Computed values

compound  symmetry  system  theory  surface energy [J/m2]  experiment
ScBiS3  R3c, rhombohedral  (0001) facet  r2SCAN+rVV10  0.69  -
Cd16HgMg7S24  Pm, monoclinic  (12-1) facet  r2SCAN  0.49  -
thortveitite-type cadmium pyroarsenate  C2/m, monoclinic  (110) facet  r2SCAN  0.55  -
ScSn7O16  Immm  (110) surface  r2SCAN  1.42  -
Heusler Au2ZrIn  Fm-3m  (110) surface  PBEsol  1.22  -
InMgSc  P63/mmc, hexagonal  (11-20) facet  r2SCAN  1.05  -
Rh2LiAs  Fm-3m, cubic  (100) facet  r2SCAN  1.24  -
Pt3Sn2Sb4  Pm  (11-2) surface  PBEsol  0.89  -
tetragonal RuNb  -  (101) facet  r2SCAN  2.00  -
AlZnLa3S7  P63, hexagonal  (20-21) facet  r2SCAN  0.70  -
InGaAsP  R3m  (11-23) surface  r2SCAN  0.71  -
Ca3SiO4Cl2  P21/c, monoclinic  (010) facet  r2SCAN  0.59  -
inverse perovskite InTi3C  -  (100) facet  r2SCAN  1.98  -
GaCr2N MAX phase  -  (10-10) facet  r2SCAN  1.48  -
BiNi2Y5  I4/mcm, tetragonal  (105) facet, spin-paired calculation  r2SCAN  0.99  -
Pt5MgP  P4/mmm, tetragonal  (001) facet  r2SCAN  1.39  -
ZnTi4N2  Cmcm, orthorhombic  (023) facet  r2SCAN  2.17  -
marcasite-type iron diphosphide  Pnnm, orthorhombic  (001) facet, spin-paired calculation  r2SCAN  2.00  -
BiSbTe3  R3m, rhombohedral  (11-20) facet  r2SCAN+rVV10  0.47  -
InNi2Y2  Cmmm, orthorhombic  (111) facet, spin-paired calculation  PBEsol  1.28  -
RuZrAs  P-62m, hexagonal  (11-21) facet  r2SCAN+rVV10  1.77  -
Zr4Zn2O  Fd-3m  (100) surface  r2SCAN  1.85  -
α-Sn  Fd-3m  (210) surface  r2SCAN+rVV10  0.79  Sn (I41/amd): mean surface energy 0.69 J/m²
Hf2ZrSb  Cmcm  (131) surface  r2SCAN  1.46  -